DFT results

crystal  case  method  remark  molecular ΔE<sub>ads</sub> (negative for binding) [eV]
amorphous HfO<sub>2</sub> with 6.7×10¹⁴ OH/cm²  tris(dimethylamino)(methyl)silane adsorbed, supercell area of 1.19 nm²  rev-vdW-DF2//r2SCAN+rVV10  not checked against measurements; one patch of a glass that a learned potential made  -1.04
bare Ru(0001)  TiCl4 adsorbed on a full inhibitor layer of aniline (bound by aniline → C6H6N* + ½ H2; 1.9 per nm²), 1.57 nm² cell  rev-vdW-DF2//r2SCAN+rVV10  not checked against measurements  -2.26
amorphous SiO<sub>2</sub> with 4.1×10¹⁴ OH/cm²  bis(ethylcyclopentadienyl)ruthenium adsorbed on a full inhibitor layer of (dimethylamino)trimethylsilane (bound by SiMe3(NMe2) + H* → SiC3H9* + C2H7N; 2.8 per nm²), less one molecule per cell,, supercell area of 1.45 nm²  optB88-vdW//r2SCAN+rVV10  not checked against measurements; one patch of a glass that a learned potential made; the slab has a lower form  -1.03
hydroxylated monoclinic ZrO2(-111), with 4.5 bridging OH per nm², carrying the product of Mo(CO)6 → Mo(CO)5* + CO  H2 adsorbed, supercell area of 1.33 nm²  ωB97M-V//r2SCAN+rVV10  not checked against measurements  -0.23
amorphous Si<sub>3</sub>N<sub>4</sub> with 4.3×10¹⁴ cm⁻² NH<sub>2</sub> and 4.3×10¹⁴ cm⁻² NH  pivalic acid adsorbed, supercell area of 1.16 nm²  optB88-vdW//r2SCAN+rVV10  not checked against measurements; one patch of a glass that a learned potential made; the slab has a lower form  -1.14
amorphous TiO2 with 4.1 OH per nm²  HfCl4 adsorbed on a full inhibitor layer of acetylacetone (enol) (bound by Hacac + OH* → C5H7O2* + H2O; 2.0 per nm²), less one molecule per cell,, 1.46 nm² cell  ωB97M-V//r2SCAN+rVV10  not checked against measurements; a better pose may have been missed; one patch of a glass that a learned potential made  -1.90
pristine C54-TiSi<sub>2</sub>(001)  HfCl4 adsorbed, supercell area of 1.57 nm²  RPBE//r2SCAN+rVV10  not checked against measurements; the slab has a lower form  -1.71
amorphous Al<sub>2</sub>O<sub>3</sub> with 7.2×10¹⁴ OH/cm²  MoCl5 adsorbed on a full inhibitor layer of CF3C2H4SH (bound by CF3C2H4SH + OH* → C3H4SF3* + H2O; 2.7 per nm²), supercell area of 1.11 nm²  rev-vdW-DF2//r2SCAN+rVV10  not checked against measurements; one patch of a glass that a learned potential made; the slab has a lower form  -1.67
bare Cu(111)  NH3 adsorbed on a full inhibitor layer of acetic acid (bound by AcOH → C2H3O2* + ½ H2; 6.7 per nm²), 1.48 nm² cell  optB88-vdW//r2SCAN+rVV10  r2SCAN+rVV10 missed its lab check on layers' densities and losses; includes a rearrangement of the surface  -0.36
bare TiN(100) slab  Mo(C6H6)2 adsorbed on a full inhibitor layer of acetylacetone (enol) (bound by Hacac → C5H7O2* + ½ H2; 3.4 per nm²), supercell area of 1.78 nm²  r2SCAN+rVV10  not checked against measurements; a structure isn't fully relaxed; its electronic state is in doubt  -0.60
wurtzite CoO(0001) with 5.7 bridging OH per nm² (a model of cobalt's native oxide), carrying the product of MoCl5 → MoCl4* + Cl*  H2 adsorbed, supercell area of 1.40 nm²  HSE06-D3(BJ)//r2SCAN+rVV10  not checked against measurements; the precursor's own reaction is doubtful  0.12
amorphous Ta<sub>2</sub>O<sub>5</sub> with 4.7×10¹⁴ OH/cm²  bis(ethylcyclopentadienyl)ruthenium adsorbed on a full inhibitor layer of acetic acid (bound by AcOH + OH* → C2H3O2* + H2O; 3.9 per nm²), less one molecule per cell,, supercell area of 1.27 nm²  HSE06-D3(BJ)//r2SCAN+rVV10  not checked against measurements; includes a rearrangement of the surface; one patch of a glass that a learned potential made; the slab has a lower form  -1.61